[GGA-PBE] TaCoTi in P3m1: total magnetic moment per atom = 0.22 Bohr magnetons per atom
[r²SCAN] sylvanite (AuAgTe4), under uniaxial strain of +0.75% in the [010] direction: lowest zone-centre optic mode frequency (negative when imaginary) = 42.19 cm^-1